Calculated properties

## ScMg2Sn (P4/mmm)
r²SCAN results
density: 4.07 g/cm³
energy above competing phases: -6 meV/atom
cohesive energy: 3.08 eV/atom
states at Fermi level: 0.35 per eV per atom

## MoCoB2 (Pnma)
isotropic Eliashberg theory in PBEsol results
superconducting temperature by isotropic Eliashberg theory: 3.8 K

## Hf3SnO8 (P-1)
HSE results
calculated least direct gap: 5.69 eV

## Mg5Pd2In4 (P21/c)
r2SCAN, from the optical spectrum results
plasma energy of the free electrons: 4.76 eV

## ordered Mg0.2Zn0.8Se (Cmc21)
r2SCAN, at 0 K, by one route results
spontaneous polarisation: 55.9 μC/cm²

## Ir2Cu (01-11) surface (P-3m1)
r²SCAN results
work function: 5.31 eV

## rock-salt ScS (Fm-3m)
r²SCAN results
density: 3.62 g/cm³
cohesive energy: 5.60 eV/atom
states at Fermi level: 0.512 per eV per atom
lab value: density 3.59 g/cm³ (pycnometry)

## Ca3Ge2O7 (Cmc21), temperature: 300, grain: 20, mass of: Ca, mass: 70.8
Boltzmann equation in r2SCAN, with Ca's mass set to 70.8 results
mean lattice thermal conductivity in grains of 20 nm at 300 K by the Boltzmann equation in r2SCAN, with one element's mass changed: 2.24 W/(m K)

## In4SbS8 (Cm)
r2SCAN+rVV10 results
bulk modulus: 31 GPa

## Mo3Os2C (100) surface (P4132)
r²SCAN results
work function: 4.52 eV

## Pr2Nd3Se6 (C2/m)
rev-vdW-DF2 results
remark: 4f moments left out
net moment: 0.00 μB per atom

## Sn4As3 (R-3m)
phonons alone in r2SCAN, at 300 K results
mean free path of electrons at 300 K in r2SCAN: 8.5 nm

## Sb2O(SO4)(TeO3) (P-1)
r²SCAN results
volume: 15.4 Å³ per atom

## La5Ni2Al3 (Cmcm), element: Al
r²SCAN results
mean screening shift of Al 2p3/2: -0.10 eV

## InSiP (Imm2)
TASK results
calculated excess of the least direct gap over the band gap in TASK: 0.28 eV

## D023-ZrGa3
r2SCAN, Reuss's bound at 300 K results
Reuss bulk modulus at 300 K by r2SCAN: 101.4 GPa